Simulation summary

* Ba₄La₄SbAs₃ (space group #38): PET-OMat-S (machine-learned potential) VRH shear modulus G 15.26 GPa, aggregate Young's modulus Y (VRH) 39.19 GPa, highest phonon frequency at q = 0 for the cell used in the calculation 125.2 1/cm, mixing energy relative to BaLaSb and BaLaAs in the I4/mmm structure 5.809 meV atom⁻¹, Poisson's ratio ν_H in the Hill approximation 0.284, aggregate compressional wave velocity V_P 2.984 km s⁻¹
* K4Cu2SbBi (space group Amm2): r2SCAN VRH shear modulus G 8.74 GPa, aggregate Young's modulus Y (VRH) 22.79 GPa, Poisson's ratio ν_H in the Hill approximation 0.304, aggregate compressional wave velocity V_P 2.844 km s⁻¹, transverse sound velocity v_t of the polycrystalline aggregate 1.510 km s⁻¹, Debye temperature from elastic constants 156.2 K
* Mn4Co3Ni (space group Fmm2): MACE-MPA-0 (machine-learned potential) VRH shear modulus G 91.97 GPa, aggregate Young's modulus Y (VRH) 203.9 GPa, highest phonon frequency at q = 0 for the cell used in the calculation 250.3 1/cm, Poisson's ratio ν_H in the Hill approximation 0.108, aggregate compressional wave velocity V_P 4.921 km s⁻¹, transverse sound velocity v_t of the polycrystalline aggregate 3.262 km s⁻¹
* InAlS₃ (space group #36): rVV10 VRH shear modulus G 16.55 GPa, aggregate Young's modulus Y (VRH) 43.57 GPa, Poisson's ratio ν_H in the Hill approximation 0.317